When Fe₃Al₄ (I4/mmm) is calculated with DFT (r2SCAN), the 3d orbital population per Fe atom (occupied states) is 7.0, the centroid of the occupied Fe 3d PDOS (EF = 0) is -2.08 eV, the 3p orbital population per Al atom (occupied states) is 2.3 and the centroid of the occupied Al 3p PDOS (EF = 0) is -4.16 eV. When LaYNi₂Si₄ (Amm2) is calculated with DFT (r2SCAN), the bulk resistivity times mean free path along the axis where the product is largest is 23.8 ×10⁻¹⁶ Ω m². We ran hybrid DFT (HSE06) on AcScGeO₅ (C2/c) and found that its computed minimum direct band gap is 5.34 eV, its computed band gap with SOC is 5.33 eV and its computed minimum direct band gap with spin-orbit coupling is 5.33 eV. We ran DFT (r2SCAN) on Hf2Ni2AlBi (I-42d) and found that its splitting of the top two valence bands is 0.00 eV. When Sc₃Ir₄In (R-3m) is calculated with DFT (r2SCAN), the CIE L* is 76, the CIE a* is 4, the b* coordinate in CIELAB colour space is 14 and the C* value in CIELAB color space is 14. We ran DFT (r2SCAN) on MnPdAs (P-62m) and found that its 3d-projected local density of states at the Fermi level per eV per manganese atom is 0.14, its 4d-projected local density of states at the Fermi level per eV per palladium atom is 0.23, its 4s-projected local density of states at the Fermi level per eV per arsenic atom is 0.056 and its 4p-projected local density of states at the Fermi level per eV per arsenic atom is 0.35. We ran DFT (r2SCAN) on DyRu₄B₄ (I4₁/acd) and found that its average interband contribution to Im(ε) in the 800–2500 nm range is 29. We ran DFT (r2SCAN) on Y₅Cu₂Au₃Al₁₅ (I4mm) and found that its imaginary part of the dielectric constant due to interband transitions at 3 eV is 18 and its imaginary part of the dielectric constant due to interband transitions at 5 eV is 6.7. When ZnNbF6 (P312) is calculated with DFT (r2SCAN), the computed band gap Eg is 0.80 eV. When RbMgBr₃ (P6₃/mmc) is calculated with r²SCAN+rVV10, the electron band mass is 0.32 m₀. We ran r²SCAN+U+rVV10 on Sn₂VF₈ (C2/m) and found that its 5s orbital population per Sn atom (occupied states) is 1.8, its centroid of the occupied Sn 5s PDOS (E_VBM = 0) is -3.21 eV, its 5p orbital population per Sn atom (occupied states) is 0.8, its centroid of the occupied Sn 5p PDOS (E_VBM = 0) is -4.14 eV, its 3d orbital population per V atom (occupied states) is 2.7 and its centroid of the occupied V 3d PDOS (E_VBM = 0) is -4.10 eV. When CuAlW₂O₈ (P2/c) is calculated with DFT (r2SCAN), the computed band gap Eg is 0.89 eV. We ran DFT (r2SCAN) on Ca5Mg4Ga (P4/mmm) and found that its CIE L* is 82, its CIE a* is 2, its b* coordinate in CIELAB colour space is 3 and its C* value in CIELAB color space is 4. We ran r²SCAN+rVV10 on MgGa₂Se₂S₂ (R-3m) and found that its centroid of the occupied S 3p PDOS (E_VBM = 0) is -1.97 eV. When Mn₃O₂F₄ (Pmn2₁) is calculated with r²SCAN+U, the electron density-of-states effective mass is 1.6 m₀, the effective density of states at the conduction band edge at 300 K is 5e+19 per cm³, the energy separation to the next conduction band of the same spin is 0.00 eV, the opposite-spin CB edge relative to the overall CB minimum is 2.75 eV, the effective mass of a hole (m*h) is 3.5 m₀ and the valence-band density-of-states effective mass is 6.8 m₀. We ran DFT (r2SCAN) on Zn2NF (Pna21) and found that its hole effective mass along the a axis is 2.0 m₀, its mh* along b is 8.1 m₀ and its effective hole mass along the crystallographic c axis is 8.2 m₀.